First-principles data

formula & case & theory & remark & result \\
\hline
reaction Co(acac)3* → Co(CH3C(O)CHC(CH2)O)(acac)2* + H* on Si-terminated CoSi2(111) & acac: acetylacetonate & harmonic transition-state theory on RPBE//rev-vdW-DF2 & - & common logarithm of the rate constant of the back reaction in s⁻¹ per site, at 300 °C and unit coverages 4.1; log10 of the reactive sticking coefficient at 300 °C -29.0 \\
reaction of adsorbed MoH$_{2}$ with adsorbed H to give adsorbed MoH and H$_{2}$ on the Si-terminated hexagonal MoSi$_{2}$(10$\bar{1}$1) surface & - & harmonic transition-state theory on RPBE//rev-vdW-DF2 & the saddle is only one stage's, and another may be higher; DFT didn't follow the whole path & common logarithm of the rate constant of the back reaction in s⁻¹ per site, at 300 °C and unit coverages 8.4 \\
H$_{2}$* → 2 H* on PF$_{3}$-precovered Rh(111) (3.0 PF$_{3}$/nm²) & cell cross-section 1.01 nm^2 & harmonic transition-state theory on RPBE//rev-vdW-DF2 & - & common logarithm of the rate constant of the back reaction in s⁻¹ per site, at 300 °C and unit coverages 9.8; log10 of the reactive sticking probability at 300 °C, assuming no blocking by the layer -0.1 \\
MoF$_{6}$* + B* → MoF$_{5}$* + BF* on Mo(321) & - & harmonic transition-state theory on optB88-vdW//rev-vdW-DF2 & the same calculation in rev-vdW-DF2 missed its lab check on barriers; only an estimate, as no saddle converged; a reactant or product has no intact minimum & common logarithm of the rate constant of the back reaction in s⁻¹ per site, at 300 °C and unit coverages -13.7 \\
reaction cyclo[CH(SiCl2)CHCHCHCH]* → (Cp)* + SiCl2* on Sc/Si-terminated ScSi(010) (axes c < a < b) & - & harmonic transition-state theory on RPBE//rev-vdW-DF2 & the saddle is mainly another motion than the bond's breaking; further bonds break past the saddle & common logarithm of the rate constant of the back reaction in s⁻¹ per site, at 300 °C and unit coverages -2.0 \\
loss of one H atom from adsorbed COOH to the surface, forming CO$_{2}$* and H*, on Si-terminated NbSi$_{2}$(10$\bar{1}$2) & - & harmonic transition-state theory on RPBE//rev-vdW-DF2 & the surface itself rearranges & common logarithm of the rate constant of the back reaction in s⁻¹ per site, at 300 °C and unit coverages 4.6 \\
the reaction TiF4* + AlH3* → AlH3F* + TiF3* on Al-terminated γ-TiAl(110) & - & harmonic transition-state theory on rev-vdW-DF2 & this method missed its lab check on barriers; a bond is so stretched that an adsorbate may be little more than its pieces & common logarithm of the rate constant of the back reaction in s⁻¹ per site, at 300 °C and unit coverages 9.3 \\
surface reaction Rh(CH$_{2}$CHCH$_{2}$)$_{3}$_ads → Rh(CH$_{2}$CHCH$_{2}$)$_{2}$_ads + CH$_{2}$CHCH$_{2}$_ads at the Al/Rh-terminated (110) surface of RhAl & - & harmonic transition-state theory on RPBE//rev-vdW-DF2 & only an estimate, as no saddle converged & common logarithm of the rate constant of the back reaction in s⁻¹ per site, at 300 °C and unit coverages -7.0; log10 of the reactive sticking coefficient at 300 °C -15.4 \\
reaction Hf(N(CH3)2)3(NH2)* → Hf(N(CH3)2)2(NH2)* + N(CH3)2* on Hf/N-terminated HfN(100) & - & harmonic transition-state theory on RPBE//rev-vdW-DF2 & the program warned about an electronic state & common logarithm of the rate constant of the back reaction in s⁻¹ per site, at 300 °C and unit coverages 7.6 \\
the reaction Ru(PF2)2(PF3)2* → Ru(PF2)2(PF3)* + PF3* on Ru(0001) & - & harmonic transition-state theory on rev-vdW-DF2 & this method missed its lab check on barriers; a ligand is bound by another atom than usual & common logarithm of the rate constant of the back reaction in s⁻¹ per site, at 300 °C and unit coverages 3.1 \\
surface reaction SiClI$_{3}$(ads) → SiI$_{3}$(ads) + Cl(ads) on C49-TiSi$_{2}$(021) with Si termination (lattice parameters a < c < b) & - & harmonic transition-state theory on rev-vdW-DF2 & this method missed its lab check on barriers; the surface itself rearranges; an adsorbate has partly split; the path may rise further; only an estimate, as no saddle converged; further bonds break past the saddle & common logarithm of the rate constant of the back reaction in s⁻¹ per site, at 300 °C and unit coverages -2.8 \\
the reaction Al(C2H5)2(Cp)* → Al(C2H5)2* + (Cp)* on Al-terminated θ-CuAl2(001) & - & harmonic transition-state theory on RPBE//rev-vdW-DF2 & - & common logarithm of the rate constant of the back reaction in s⁻¹ per site, at 300 °C and unit coverages 3.7; log10 of the reactive sticking coefficient at 300 °C -12.8 \\
H$_{2}$O_ads + O_ads → 2 OH_ads on the (111) surface of nickel & - & harmonic transition-state theory on optB88-vdW//rev-vdW-DF2 & the same calculation in rev-vdW-DF2 missed its lab check on barriers & common logarithm of the rate constant of the back reaction in s⁻¹ per site, at 300 °C and unit coverages 8.4 \\
reaction Ru(EtCp)2* → Ru(cyclo[C(CHCH3)CHCHCHCH])(EtCp)* + H* on Al-terminated RuAl(100) & - & harmonic transition-state theory on r2SCAN+rVV10//rev-vdW-DF2 & the same calculation in rev-vdW-DF2 missed its lab check on barriers; a bond is so stretched that an adsorbate may be little more than its pieces & common logarithm of the rate constant of the back reaction in s⁻¹ per site, at 300 °C and unit coverages -3.6 \\
*SiH$_{3}$N(C(CH$_{3}$)(NCH$_{3}$))(CH$_{3}$) → *SiH$_{2}$N(C(CH$_{3}$)(NCH$_{3}$))(CH$_{3}$) + *H over Co(0001) & - & harmonic transition-state theory on rev-vdW-DF2 & this method missed its lab check on barriers; it probably has a faster way to split; only an estimate, as no saddle converged; a reactant or product has no intact minimum & common logarithm of the rate constant of the back reaction in s⁻¹ per site, at 300 °C and unit coverages -8.2 \\
Ir(C₂H₅)Cl₂* → IrCl₂* + C₂H₅* on Ir(111) & - & harmonic transition-state theory on r2SCAN+rVV10//rev-vdW-DF2 & the same calculation in rev-vdW-DF2 missed its lab check on barriers; a bond is so stretched that an adsorbate may be little more than its pieces; only an estimate, as no saddle converged & common logarithm of the rate constant of the back reaction in s⁻¹ per site, at 300 °C and unit coverages 6.6 \\
formation of NH$_{2}$NH* and HCl* from N$_{2}$H$_{4}$* and Cl* on the (001) facet of β-Mo$_{2}$N terminated by both molybdenum and nitrogen & - & harmonic transition-state theory on optB88-vdW//rev-vdW-DF2 & the same calculation in rev-vdW-DF2 missed its lab check on barriers; no saddle, and the path may rise further & common logarithm of the rate constant of the back reaction in s⁻¹ per site, at 300 °C and unit coverages 11.5 \\
surface decomposition of SiCl$_{3}$CH$_{3}$* to SiCl$_{2}$CH$_{3}$* + Cl* on the Si termination of tetragonal-phase WSi$_{2}$(112) & - & harmonic transition-state theory on RPBE//rev-vdW-DF2 & - & common logarithm of the rate constant of the back reaction in s⁻¹ per site, at 300 °C and unit coverages -6.6; log10 of the reactive sticking coefficient at 300 °C -14.1 \\
AlH(CH$_{3}$)$_{2}$I + ScI$_{2}$ → Al(CH$_{3}$)$_{2}$I + ScHI$_{2}$ reaction with all species adsorbed on Al/Sc-terminated Al$_{3}$Sc(111) & - & harmonic transition-state theory on rev-vdW-DF2 & this method missed its lab check on barriers; the barrier may be too low, as DFT didn't follow the whole path & common logarithm of the rate constant of the back reaction in s⁻¹ per site, at 300 °C and unit coverages 11.3 \\
the reaction AlH2(acac)* → AlH(acac)* + H* on Al/Co-terminated CoAl(110) & acac: acetylacetonate & harmonic transition-state theory on RPBE//rev-vdW-DF2 & - & common logarithm of the rate constant of the back reaction in s⁻¹ per site, at 300 °C and unit coverages 11.8; log10 of the reactive sticking coefficient at 300 °C 0.0 \\
dissociation of adsorbed Al(CH$_{3}$)$_{3}$Cl into adsorbed Al(CH$_{3}$)$_{3}$ and Cl on the Al/Ir-terminated IrAl(110) surface & - & harmonic transition-state theory on optB88-vdW//rev-vdW-DF2 & the same calculation in rev-vdW-DF2 missed its lab check on barriers; a bond is so stretched that an adsorbate may be little more than its pieces; further bonds break past the saddle & common logarithm of the rate constant of the back reaction in s⁻¹ per site, at 300 °C and unit coverages 5.5 \\
the reaction CHC* → CH* + C* on Si-terminated TaSi2(10-12) & - & harmonic transition-state theory on r2SCAN+rVV10//rev-vdW-DF2 & the same calculation in rev-vdW-DF2 missed its lab check on barriers; the surface itself rearranges & common logarithm of the rate constant of the back reaction in s⁻¹ per site, at 300 °C and unit coverages 6.6 \\
reaction Ta(C$_{2}$H$_{5}$)Br$_{4}$* + H* → TaBr$_{4}$* + C$_{2}$H$_{6}$* on Al-terminated Al$_{3}$Ta(110) & - & harmonic transition-state theory on rev-vdW-DF2 & this method missed its lab check on barriers & common logarithm of the rate constant of the back reaction in s⁻¹ per site, at 300 °C and unit coverages -4.8 \\
splitting of the PO adsorbate into oxygen and phosphorus adatoms on the silicon-terminated (011) face of PtSi (unit-cell edges b < a < c) & - & harmonic transition-state theory on optB88-vdW//rev-vdW-DF2 & the same calculation in rev-vdW-DF2 missed its lab check on barriers; the surface itself rearranges & common logarithm of the rate constant of the back reaction in s⁻¹ per site, at 300 °C and unit coverages 9.3 \\